Simulation summary

HSE gives Ruᵢ in 4H-SiC (P6₃mc, hexagonal) (4H polytype, charge +1, spin 1/2, about Cs symmetry, nucleus: Si with 4 C at 1.84 to 1.88 Å, 4.01 Å from the atom with the most spin) a local spin population from Voronoi analysis of 0.029 electrons, a s-projected spin magnetization within the atom's PAW sphere of 0.007 electrons, a PAW-sphere p spin population of the atom of 0.017 electrons and an integrated d spin density inside the atomic PAW sphere of 0.001 electrons.
HSE predicts that Hᵢ–Si_Ge in Ge (at the measured lattice, charge 0, spin 1/2, about C3v symmetry, nucleus: Ge with 1 H at 1.74 Å and 3 Ge at 2.41 to 2.42 Å, with the most spin) (remark: this charge is never the stable one; probably depends on the cell's size) has a local spin population from Voronoi analysis of 0.216 electrons, a s-projected spin magnetization within the atom's PAW sphere of 0.023 electrons, a PAW-sphere p spin population of the atom of 0.136 electrons and an integrated d spin density inside the atomic PAW sphere of -0.001 electrons.
DD-PBE0 on HSE06 geometries gives V_As–C_As in GaAs (charge -1, spin 1/2, about C1 symmetry, nucleus: Ga with 4 As at 2.45 to 2.46 Å, 4.14 Å from the atom with the most spin) (remark: this charge is never the stable one) a local spin population from Voronoi analysis of 0.027 electrons.
HSE gives Zr on Hf's site next to Zr on Hf's site in monoclinic HfO2 (P21/c) (charge -1, spin 1/2, about C1 symmetry, nucleus: Hf with 7 O at 2.05 to 2.25 Å, 5.76 Å from the atom with the most spin) a local spin population from Voronoi analysis of 0.007 electrons and an integrated d spin density inside the atomic PAW sphere of 0.006 electrons.
DD-PBE0 on HSE06 geometries predicts that Rhᵢ in Si (charge +1, spin 1, about Td symmetry, nucleus: Rh with 10 Si at 2.45 to 2.75 Å, part of the defect and with the most spin) has a local spin population from Voronoi analysis of 0.669 electrons.
r²SCAN on HSE06 geometries gives W_Hf–Si_Hf in ordered Hf₀.₅Zr₀.₅O₂ (Pc, monoclinic) (polar orthorhombic phase, Hf and Zr in alternate (001) planes, charge +1, spin 1/2, about C1 symmetry, nucleus: Hf with 7 O at 2.02 to 2.29 Å, 3.75 Å from the atom with the most spin) a local spin population from Voronoi analysis of 0.004 electrons.
r²SCAN on HSE06 geometries gives O_C–O_C in cubic C (Fd3̄m, cubic) (charge +1, spin 1/2, about Cs symmetry, nucleus: C with 3 C at 1.47 to 1.49 Å, with the most spin) a local spin population from Voronoi analysis of 0.644 electrons.
HSE gives Sc_Zr–Cl_O in monoclinic ZrO₂ (P2₁/c, monoclinic) (charge -1, spin 1/2, on the O site with 3 Zr at a mean 2.09 Å, about C1 symmetry, nucleus: Zr with 7 O at 2.03 to 2.30 Å, 4.0 Å from the atom with the most spin) a local spin population from Voronoi analysis of 0.023 electrons, a s-projected spin magnetization within the atom's PAW sphere of 0.002 electrons and an integrated d spin density inside the atomic PAW sphere of 0.018 electrons.
r²SCAN on HSE06 geometries predicts that Mn on Si's site in zinc-blende SiGe (F-43m) (an ordered alloy, charge -2, spin 5/2, about Td symmetry, nucleus: Ge with 4 Si at 2.39 to 2.41 Å, 6.06 Å from the atom with the most spin, mean of 12 alike) (remark: a mean over unlike nuclei or directions) has a local spin population from Voronoi analysis of 0.010 electrons.
HSE predicts that Mo on Ga's site in wurtzite GaN (P63mc) (charge +1, spin 1, about C3v symmetry, nucleus: Mo with 4 N at 1.97 to 2.02 Å, part of the defect and with the most spin) has a local spin population from Voronoi analysis of 1.566 electrons, a s-projected spin magnetization within the atom's PAW sphere of 0.008 electrons, a PAW-sphere p spin population of the atom of -0.006 electrons and an integrated d spin density inside the atomic PAW sphere of 1.403 electrons.
r²SCAN on HSE06 geometries gives Os_Al in α-Al₂O₃ (charge +3, spin 1, about C1 symmetry, nucleus: Os with 6 O at 1.83 to 1.96 Å, part of the defect and with the most spin) a local spin population from Voronoi analysis of 1.260 electrons.
r²SCAN on HSE06 geometries gives a vanadium atom occupying a silicon lattice site in orthorhombic Si₂N₂O (Cmc2₁, orthorhombic) (charge -1, spin 1, about C1 symmetry, nucleus: V with 1 O at 1.81 Å and 3 N at 1.92 to 1.95 Å, part of the defect and with the most spin) a local spin population from Voronoi analysis of 1.803 electrons.
PBEsol on HSE06 geometries predicts that Se_N in AlN (charge 0, spin 1/2, about Cs symmetry, nucleus: Al with 4 N at 1.86 to 1.90 Å, 4.96 Å from the atom with the most spin, mean of 2 alike) has a local spin population from Voronoi analysis of 0.012 electrons.
r²SCAN on HSE06 geometries predicts that Hᵢ–S_O in α-quartz SiO₂ (charge 0, spin 1/2, about C1 symmetry, nucleus: Si with 3 O at 1.60 to 1.61 Å and 1 S at 2.09 Å, 2.64 Å from the atom with the most spin) (remark: this charge is never the stable one) has a local spin population from Voronoi analysis of 0.002 electrons.
HSE gives N_O–Ga_In in c-In₂O₃ (charge 0, spin 1/2, on the In site with 6 O at a mean 2.19 Å, about C1 symmetry, nucleus: In with 5 O at 2.15 to 2.23 Å and 1 N at 2.18 Å, 2.18 Å from the atom with the most spin) a local spin population from Voronoi analysis of -0.007 electrons, a s-projected spin magnetization within the atom's PAW sphere of -0.007 electrons, a PAW-sphere p spin population of the atom of -0.006 electrons and an integrated d spin density inside the atomic PAW sphere of 0.001 electrons.
PBEsol on HSE06 geometries predicts that Ge on Si's site next to Ge on Si's site in β-Si3N4 (P63/m) (charge -1, spin 1/2, about C1 symmetry, nucleus: Si with 4 N at 1.65 to 1.74 Å, 3.02 Å from the atom with the most spin) (remark: this charge is never the stable one) has a local spin population from Voronoi analysis of 0.032 electrons.
PBEsol on HSE06 geometries gives Ta_Ti in rutile (TiO₂) (charge 0, spin 1/2, about C2v symmetry, nucleus: Ti with 6 O at 1.92 to 2.00 Å, 3.56 Å from the atom with the most spin, mean of 2 alike) (remark: the defect's images may have set the spin's place) a local spin population from Voronoi analysis of 0.026 electrons.
r²SCAN on HSE06 geometries gives Te on P's site next to a vacancy of Ga in zinc-blende GaP (F-43m) (charge -1, spin 1/2, about Cs symmetry, nucleus: P with 3 Ga at 2.35 Å, with the most spin) a local spin population from Voronoi analysis of 0.583 electrons.
DD-PBE0 on HSE06 geometries predicts that Nb_Sn–In_Sn in rutile SnO₂ (P4₂/mnm, tetragonal) (charge +1, spin 1/2, about Cs symmetry, nucleus: Sn with 6 O at 2.05 to 2.08 Å, 4.77 Å from the atom with the most spin, mean of 2 alike) has a local spin population from Voronoi analysis of 0.000 electrons.
r²SCAN on HSE06 geometries predicts that V_O–N_O in C-type Y₂O₃ (charge +2, spin 1/2, about C1 symmetry, nucleus: Y with 4 O at 2.16 to 2.24 Å and 1 N at 2.21 Å, 2.21 Å from the atom with the most spin) has a local spin population from Voronoi analysis of 0.027 electrons.
PBEsol on HSE06 geometries predicts that Cu_Ge in tetragonal GeO₂ (charge +1, spin 2, about C2v symmetry, nucleus: Cu with 6 O at 1.90 to 1.98 Å, part of the defect and with the most spin) (remark: not a gapped ground state in this method) has a local spin population from Voronoi analysis of 0.989 electrons.
r²SCAN on HSE06 geometries gives Bi_Hf in zircon-type HfSiO₄ (charge 0, spin 1/2, about D2d symmetry, nucleus: Hf with 8 O at 2.09 to 2.26 Å, 6.6 Å from the atom with the most spin, mean of 4 alike) a local spin population from Voronoi analysis of 0.001 electrons.
DD-PBE0 on HSE06 geometries gives S_O–Ag_Zn in ZnO (charge 0, spin 1/2, about C3v symmetry, nucleus: Ag with 3 O at 2.19 to 2.21 Å and 1 S at 2.32 Å, part of the defect and with the most spin) a local spin population from Voronoi analysis of 0.350 electrons.
r²SCAN on HSE06 geometries predicts that P_Si–N_O in tetragonal ZrSiO₄ (I4₁/amd, tetragonal) (charge -1, spin 1/2, about C1 symmetry, nucleus: Si with 4 O at 1.61 to 1.63 Å, 3.68 Å from the atom with the most spin) (remark: this charge is never the stable one) has a local spin population from Voronoi analysis of 0.005 electrons.